{"formula": "CoPt2Ni3", "sg": "Cm", "case": "(010) surface, 7.9 Å film", "xc": "DFT-LDA", "magnetization M [Bohr magnetons per atom]": 0.8}
{"formula": "MnSiGe", "sg": "Fmm2", "xc": "MS0", "remark": "doubtful: it includes the strain energy of another functional's geometry", "ΔH_mix relative to MnSi2 (I4/mmm) and MnGe2 (I4/mmm) [meV per atom]": 34.06}
{"formula": "Ta2NbWC3", "sg": "No. 160", "case": "Cr-on-Nb substitution (CrNb), substitution level 1/4", "xc": "DFT (r2SCAN)", "substitutional energy [eV]": 1.8}
{"formula": "trilayer nickelate La4Ni3O8", "case": "Co-on-Ni substitution (CoNi) (site 2 of 2), substitution level 1/6", "xc": "DFT (r2SCAN)", "electronic density of states near the Fermi level (within about 0.4 eV) [states/eV per atom]": 0.146, "near-E_F spin polarization [%]": -28.20, "total magnetic moment per cell [μ_B]": 6.274, "highest spin moment of any atom [μ_B]": 2.124}
{"formula": "MoReS3Se", "sg": "No. 8", "case": "two-dimensional crystal, 2 monolayers", "xc": "rVV10", "remark": "doubtful", "E_vac − E_F [eV]": 4.4}
{"formula": "Te6As7P", "sg": "No. 6", "xc": "v2-sregTM", "electronic density of states near the Fermi level (within about 0.4 eV) [states/eV per atom]": 0.212}
{"formula": "Sb2STe2", "sg": "No. 10", "case": "two-dimensional crystal, 3 monolayers", "xc": "TPSS", "ionization potential [eV]": 5.0}
{"formula": "Ca2ZnO3", "sg": "No. 36", "case": "P-on-O substitution (PO) (4-fold site), substitution level 1/24", "xc": "DFT (r2SCAN)", "calculated widest gap in the density of states around E_F [eV]": 1.377, "calculated energy of the lowest unoccupied state relative to the highest occupied state [eV]": 0.591}
{"formula": "TaNi4P2 (001)", "sg": "No. 136", "case": "t_film = 3.5 Å", "xc": "hybrid DFT (HSE06)", "remark": "doubtful: it includes the strain energy of another functional's geometry", "surface energy [J m-2]": 2.0}
{"formula": "Zr4IrPt", "sg": "No. 124", "xc": "DFT (r2SCAN)", "unit-cell parameter a [angstrom]": 6.581, "c-axis lattice parameter [angstrom]": 5.610, "volumetric mass density [g/cm3]": 10.28, "mean NN distance [angstrom]": 2.798, "minimum distance between any two atoms [angstrom]": 2.796}
{"formula": "CrPt", "sg": "No. 123", "xc": "DFT (PBEsol)", "remark": "not the ground state", "electronic density of states near the Fermi level (within about 0.2 eV) [states/eV per atom]": 1.063, "mean carrier speed at the Fermi energy [10⁵ m/s]": 3.614, "near-E_F spin polarization [%]": 30.38, "highest spin moment of any atom [μ_B]": 0.721, "observed": "CrPt (CuAu (L1_0) type, P4/mmm): ordered moment 2.24 μB (for Cr, 298 K, neutron diffraction)"}
{"formula": "Ir2O2F3 (001)", "sg": "No. 15", "case": "t_film = 5.4 Å", "xc": "hybrid DFT (HSE06)", "remark": "doubtful", "EA [eV]": 6.7}